| Formula | System | Functional | Remark | Equilibrium charge state for E_F = E_VBM of a-InGa3Zn2O8 [e] |
|---|---|---|---|---|
| V_O with added S near the a-HfO2/a-InGa3Zn2O8 interface | 0.2 Å into the a-HfO2 from interface 1 | HSE06 hybrid DFT | one site in one model; shallow levels aren't counted; the passivant doesn't stay bonded at the defect; the defect moves or rebonds away from this site; includes a wider rearrangement of the stack; a more oxidized form may be more stable | 6 |